{"compound": "Au5Li", "space_group": "No. 189", "method": "DFT-PBEsol", "electrical resistivity at 300 K [μΩ-cm]": 5.4}
{"compound": "TiCs2OF4", "space_group": "No. 99", "method": "r2SCAN+rVV10", "formation energy from the elements [eV per atom]": -3.40}
{"compound": "Bi3TeBr7", "space_group": "No. 156", "method": "DFT (r2SCAN)", "r2SCAN high-frequency relative permittivity": 5.73}
{"compound": "scandium(II) chloride", "space_group": "No. 164", "method": "DFT-PBEsol", "formation energy from the elements [eV per atom]": -2.01}
{"compound": "TlAs", "space_group": "No. 166", "method": "DFT (r2SCAN)", "magnetic moment per atom [μ_B/atom]": 0.00}
{"compound": "scandium oxide bromide", "space_group": "No. 59", "method": "hybrid DFT (HSE06)", "calculated direct band gap [eV]": 4.87}
{"compound": "Ga2ErCa3", "space_group": "No. 11", "method": "DFT (r2SCAN)", "ρ_calc [g/cm³]": 4.26, "energy relative to competing phases [meV atom⁻¹]": 31, "N(E_F) [per eV per atom]": 0.72}
{"compound": "KSbB2O6", "space_group": "No. 148", "system": "gap: HSE06, wavelength: 589, thickness: 500", "method": "r2SCAN with independent particles and HSE06's gap", "polarization anisotropy of the absorption onset [eV]": 0.20, "linear absorption coefficient at a wavelength of 589 nm [per μm]": 0.00, "high-frequency dielectric constant ε_∞ in the independent-particle approximation": 2.73, "Abbe number": 56.8}